Within transition-state theory on r²SCAN+rVV10 (no better than guessing on published processes), the initial uptake of HfCl4 after the inhibitor C6H6 (100 Pa; a full layer wherever it stays) on bare Ru(0001) versus amorphous HfO2 with 6.7 OH per nm² (precursor at 10 Pa) (remark: this method missed its lab check on sticking probabilities; first steps on ideal surfaces, not a film's selectivity; one patch of a glass that a learned potential made; the limits are for a further step that takes 1 s or no time; this approach missed its lab check on selectivity; uptake on HfO2 may be too high; uptake on Ru(0001) is rough) is found to have a lower bound on the uptake rate on Ru(0001) relative to that on HfO₂ at 150 °C, as log10 of -12.7, a lower bound on the uptake rate on Ru(0001) relative to that on HfO₂ at 250 °C, as log10 of -13.5, an upper estimate of log10 of the uptake rate on Ru(0001) relative to HfO₂ at 150 °C of -6.4 and an upper estimate of log10 of the uptake rate on Ru(0001) relative to HfO₂ at 250 °C of -6.1.